Simulation summary

Task: estimate the hybrid DFT (HSE06) result for K2NbO6Ta (#160).
Answer: calculated least direct gap 3.73 eV, density 5.81 g/cm³ and energy above competing phases 4 meV/atom

Task: estimate the DFT (r2SCAN) result for Hf3O8Si (#5).
Answer: calculated least direct gap 5.33 eV

Q: What does hybrid DFT (HSE06) give for cubic zirconium oxysulfide?
A: The calculated least direct gap is 4.24 eV and the calculated band gap with spin-orbit coupling is 3.49 eV.

Task: estimate the r²SCAN+U result for Ti2VO6 (P42/mnm).
Answer: calculated least direct gap 1.34 eV

Task: estimate the hybrid DFT (HSE06) result for O2Sb2Sr5 (#46).
Answer: calculated least direct gap 2.04 eV

Q: What does hybrid DFT (HSE06) give for GaP2 (Cmc21)?
A: The calculated least direct gap is 1.25 eV.

Q: What does hybrid DFT (HSE06) give for I4MgRb2 (#11)?
A: The calculated least direct gap is 4.62 eV and the calculated band gap with spin-orbit coupling is 4.38 eV.

Q: What does hybrid DFT (HSE06) give for CsCuF4O2 (#12)?
A: The calculated least direct gap is 2.83 eV.

Task: estimate the hybrid DFT (HSE06) result for CaGe2HfS6 (#146).
Answer: calculated least direct gap 2.32 eV

Task: estimate the hybrid DFT (HSE06) result for BiFTe (#166).
Answer: calculated least direct gap 1.60 eV

Q: What does hybrid DFT (HSE06) give for Hg2MoS2Se6W3 (#166)?
A: The calculated least direct gap is 0.61 eV.

Task: estimate the hybrid DFT (HSE06) result for Ba2Hf2Si3O12 (P212121).
Answer: calculated least direct gap 6.47 eV and calculated band gap with spin-orbit coupling 6.47 eV

Task: estimate the r²SCAN+rVV10 result for CaSeSnTe (#129).
Answer: calculated least direct gap 0.56 eV

Q: What does hybrid DFT (HSE06) give for MgZnBe2S4 (I-4)?
A: The calculated least direct gap is 4.14 eV, the density is 2.80 g/cm³ and the energy above competing phases is 42 meV/atom.

Task: estimate the hybrid DFT (HSE06) result for CdGeTe2 (Pnma).
Answer: calculated least direct gap 1.93 eV and calculated band gap with spin-orbit coupling 1.67 eV

Q: What does SCAN give for O7Pb2Rh2 pyrochlore?
A: The calculated least direct gap is 0.73 eV.

Q: What does r²SCAN+rVV10 give for CsBiO2 (C2/c)?
A: The calculated least direct gap is 2.65 eV.

Task: estimate the HSE06+D3 result for As6Ba3Cd2Mg4 (#139).
Answer: calculated least direct gap 1.07 eV, calculated band gap with spin-orbit coupling 0.97 eV, density 5.38 g/cm³ and energy above competing phases 28 meV/atom

Q: What does r²SCANh give for Lu3NaO12Rb4Ta2 (#4)?
A: The calculated least direct gap is 4.88 eV and the density is 6.51 g/cm³.

Task: estimate the hybrid DFT (HSE06) result for In16O17 (#38).
Answer: calculated least direct gap 1.41 eV

Q: What does hybrid DFT (HSE06) give for (CF4)(NOF3) (P1)?
A: The calculated least direct gap is 8.08 eV.

Q: What does hybrid DFT (HSE06) give for O10Sr7Y2 (#166)?
A: The calculated least direct gap is 5.02 eV.

Q: What does r²SCAN+rVV10 give for CaSe2Sr (#166)?
A: The calculated least direct gap is 3.26 eV.

Task: estimate the revTPSS result for La3N11Si2Ti4 (#100).
Answer: calculated least direct gap 1.93 eV

Task: estimate the r²SCAN+U result for Cu3FeHfLaO12Ti2 (#2).
Answer: calculated least direct gap 1.80 eV

Q: What does hybrid DFT (HSE06) give for AsBa3N (#194)?
A: The calculated least direct gap is 1.46 eV.

Task: estimate the HSEsol result for MgCd3Si4P8 (P1).
Answer: calculated least direct gap 2.38 eV, calculated band gap with spin-orbit coupling 2.28 eV, density 3.61 g/cm³ and energy above competing phases 2 meV/atom

Task: estimate the hybrid DFT (HSE06) result for beta-hafnium molybdate.
Answer: calculated least direct gap 4.55 eV, calculated band gap with spin-orbit coupling 4.44 eV, density 5.79 g/cm³ and energy above competing phases 44 meV/atom

Q: What does r²SCAN0 give for rubidium hexafluoroplumbate (Rb2PbF6) (#164)?
A: The calculated least direct gap is 7.15 eV, the density is 5.27 g/cm³ and the energy above competing phases is -57 meV/atom.

Q: What does hybrid DFT (HSE06) give for bismuth sulfide (Bi2S3) (#164)?
A: The calculated least direct gap is 1.36 eV.
Experiment gives Bi2S3 (Pnma) a smallest direct gap of 1.7 eV (electrodeposited film).

Q: What does r²SCAN+U give for Fe3O4 (Imma)?
A: The calculated least direct gap is 0.58 eV.

Q: What does hybrid DFT (HSE06) give for IrO6Y3 (#148)?
A: The calculated least direct gap is 3.85 eV.